Computed values

PET-OMat-S (machine-learned potential) run on IrSiGe in Pmn21, no. 31 finished: arithmetic mean of the Voigt and Reuss shear moduli = 64.83 GPa, E_VRH = 169.7 GPa, Poisson's ratio (Voigt–Reuss–Hill average) = 0.309, polycrystalline longitudinal elastic wave velocity vl = 4.898 km s⁻¹, transverse sound velocity vt of the polycrystalline aggregate = 2.577 km s⁻¹, ΘD (elastic) = 336.2 K
MACE-MPA-0 (machine-learned potential) run on Au2Pt3 in R-3m, no. 166 finished: arithmetic mean of the Voigt and Reuss shear moduli = 42.99 GPa, E_VRH = 120.5 GPa, C11 = 298.3 GPa, C12 = 182.1 GPa, C13 = 158.4 GPa, C33 = 259.4 GPa
AM05 run on CdSr2O3 in I4/mmm, no. 139 finished: arithmetic mean of the Voigt and Reuss shear moduli = 53.41 GPa, E_VRH = 134.7 GPa, C11 = 158.5 GPa, C12 = 60.46 GPa, C13 = 57.61 GPa
PBEsol run on InHg2AgS4 in I-42m, no. 121 finished: arithmetic mean of the Voigt and Reuss shear moduli = 15.93 GPa, E_VRH = 44.00 GPa, C11 = 73.56 GPa, C12 = 56.15 GPa, C13 = 55.86 GPa, C33 = 72.90 GPa
PET-OMAD-S (machine-learned potential) run on Nb2TaTiC2 in P3m1, no. 156 finished: arithmetic mean of the Voigt and Reuss shear moduli = 72.45 GPa, E_VRH = 192.2 GPa, C11 = 362.8 GPa, C12 = 96.57 GPa, C13 = 105.2 GPa, C33 = 320.2 GPa
PET-OMAD-S (machine-learned potential) run on Zr4Se3S in I4mm, no. 107 finished: arithmetic mean of the Voigt and Reuss shear moduli = 42.79 GPa, E_VRH = 109.4 GPa, highest Gamma-point phonon wavenumber of the calculated cell = 278.5 cm^-1, energy of mixing ΔE_mix (reference states: ZrS and ZrSe, both in space group P4/nmm) = 13.50 meV per atom, Poisson's ratio (Voigt–Reuss–Hill average) = 0.278, polycrystalline longitudinal elastic wave velocity vl = 4.510 km s⁻¹
PET-OMat-S (machine-learned potential) run on MoTaTi2C4 in P2/m, no. 10 finished: arithmetic mean of the Voigt and Reuss shear moduli = 187.6 GPa, E_VRH = 463.0 GPa, Poisson's ratio (Voigt–Reuss–Hill average) = 0.234, polycrystalline longitudinal elastic wave velocity vl = 8.055 km s⁻¹, transverse sound velocity vt of the polycrystalline aggregate = 4.748 km s⁻¹, ΘD (elastic) = 715.5 K
PBEsol run on Sn2CdSrO6 in R3, no. 146 finished: arithmetic mean of the Voigt and Reuss shear moduli = 46.70 GPa, E_VRH = 124.8 GPa, highest Gamma-point phonon wavenumber of the calculated cell = 606.5 cm^-1, energy of mixing ΔE_mix (reference states: CdSnO3 and SrSnO3, both in space group R-3) = -2.885 meV per atom, Poisson's ratio (Voigt–Reuss–Hill average) = 0.336, polycrystalline longitudinal elastic wave velocity vl = 5.435 km s⁻¹
PET-OMat-S (machine-learned potential) run on MgCaCs2As2 in P-4m2, no. 115 finished: arithmetic mean of the Voigt and Reuss shear moduli = 11.74 GPa, E_VRH = 29.17 GPa, C11 = 42.99 GPa, C12 = 13.70 GPa, C13 = 11.22 GPa, C33 = 21.72 GPa
PET-MAD-S 1.6 (machine-learned potential) run on VZrN2 in P-6, no. 174 finished: arithmetic mean of the Voigt and Reuss shear moduli = 140.4 GPa, E_VRH = 352.4 GPa, C11 = 435.3 GPa, C12 = 168.2 GPa, C13 = 112.3 GPa, C33 = 503.2 GPa
PET-OMat-S (machine-learned potential) run on BeZn4Se3Te2 in Imm2 finished: arithmetic mean of the Voigt and Reuss shear moduli = 27.76 GPa, E_VRH = 70.81 GPa, Poisson's ratio (Voigt–Reuss–Hill average) = 0.276, polycrystalline longitudinal elastic wave velocity vl = 4.168 km s⁻¹, transverse sound velocity vt of the polycrystalline aggregate = 2.320 km s⁻¹, ΘD (elastic) = 264.6 K
PET-MAD-S 1.6 (machine-learned potential) run on BeCsAs in C2/m, no. 12 finished: arithmetic mean of the Voigt and Reuss shear moduli = 12.57 GPa, E_VRH = 32.24 GPa, Poisson's ratio (Voigt–Reuss–Hill average) = 0.283, polycrystalline longitudinal elastic wave velocity vl = 3.185 km s⁻¹, transverse sound velocity vt of the polycrystalline aggregate = 1.753 km s⁻¹, ΘD (elastic) = 188.6 K
GFN1-xTB (tight binding) run on AlGa3P3Sb in P3m1 finished: arithmetic mean of the Voigt and Reuss shear moduli = 30.43 GPa, E_VRH = 79.04 GPa, C11 = 108.9 GPa, C12 = 48.92 GPa, C13 = 34.33 GPa, C33 = 136.9 GPa
PBEsol run on Hg4CdSe2STe2 in Cm, no. 8 finished: arithmetic mean of the Voigt and Reuss shear moduli = 14.26 GPa, E_VRH = 38.91 GPa, highest Gamma-point phonon wavenumber of the calculated cell = 244.7 cm^-1, energy of mixing ΔE_mix (reference states: CdHg4Se3Te2 and CdHg4S3Te2, both in space group Cm) = 2.463 meV per atom, Poisson's ratio (Voigt–Reuss–Hill average) = 0.365, polycrystalline longitudinal elastic wave velocity vl = 2.988 km s⁻¹
SevenNet-l3i5+D3(BJ) (machine-learned potential) run on InYO2S in P4mm, no. 99 finished: arithmetic mean of the Voigt and Reuss shear moduli = 26.13 GPa, E_VRH = 70.95 GPa, C11 = 145.9 GPa, C12 = 67.99 GPa, C13 = 46.27 GPa, C33 = 138.9 GPa
PET-MAD-S 1.6 (machine-learned potential) run on Hg2MgTeSSe in P21, no. 4 finished: arithmetic mean of the Voigt and Reuss shear moduli = 14.65 GPa, E_VRH = 39.71 GPa, Poisson's ratio (Voigt–Reuss–Hill average) = 0.355, polycrystalline longitudinal elastic wave velocity vl = 3.220 km s⁻¹, transverse sound velocity vt of the polycrystalline aggregate = 1.526 km s⁻¹, ΘD (elastic) = 165.9 K
PET-OMat-S (machine-learned potential) run on SnPt8 in I4/mmm, no. 139 finished: arithmetic mean of the Voigt and Reuss shear moduli = 37.80 GPa, E_VRH = 107.3 GPa, C11 = 299.8 GPa, C12 = 162.6 GPa, C13 = 205.8 GPa, C33 = 244.0 GPa
PBEsol run on CsO3Cl in P21/m, no. 11 finished: arithmetic mean of the Voigt and Reuss shear moduli = 5.65 GPa, E_VRH = 14.53 GPa, Poisson's ratio (Voigt–Reuss–Hill average) = 0.286, polycrystalline longitudinal elastic wave velocity vl = 2.404 km s⁻¹, transverse sound velocity vt of the polycrystalline aggregate = 1.316 km s⁻¹
MACE-MPA-0+D3(BJ) (machine-learned potential) run on Sc2SiGeS6 in R3 finished: arithmetic mean of the Voigt and Reuss shear moduli = 23.47 GPa, E_VRH = 58.52 GPa, C11 = 121.2 GPa, C12 = 32.56 GPa, C13 = 14.99 GPa, C33 = 38.35 GPa
rigid-ion Morse (force field) run on ZrTi2Sr3O9 in P-3m1, no. 164 finished: arithmetic mean of the Voigt and Reuss shear moduli = 92.39 GPa, E_VRH = 234.7 GPa, C11 = 297.7 GPa, C12 = 110.1 GPa, C13 = 102.3 GPa, C33 = 307.2 GPa
MACE-MPA-0+D3(BJ) (machine-learned potential) run on Bi2Cs2O5 in P1, no. 1 finished: arithmetic mean of the Voigt and Reuss shear moduli = 11.16 GPa, E_VRH = 28.93 GPa, Poisson's ratio (Voigt–Reuss–Hill average) = 0.297, polycrystalline longitudinal elastic wave velocity vl = 2.487 km s⁻¹, transverse sound velocity vt of the polycrystalline aggregate = 1.337 km s⁻¹, ΘD (elastic) = 157.3 K
PBEsol run on TiGeTe in P4/nmm, no. 129 finished: arithmetic mean of the Voigt and Reuss shear moduli = 70.78 GPa, E_VRH = 172.1 GPa, C11 = 176.0 GPa, C12 = 72.87 GPa, C13 = 61.69 GPa, C33 = 164.6 GPa
MACE-MPA-0 (machine-learned potential) run on Al4PN2Sb in P-4m2 finished: arithmetic mean of the Voigt and Reuss shear moduli = 42.29 GPa, E_VRH = 113.1 GPa, C11 = 158.0 GPa, C12 = 90.81 GPa, C13 = 95.91 GPa, C33 = 161.7 GPa
PBEsol run on SnGaAgO4 in I-4, no. 82 finished: arithmetic mean of the Voigt and Reuss shear moduli = 13.65 GPa, E_VRH = 37.92 GPa, C11 = 68.06 GPa, C12 = 53.24 GPa, C13 = 51.41 GPa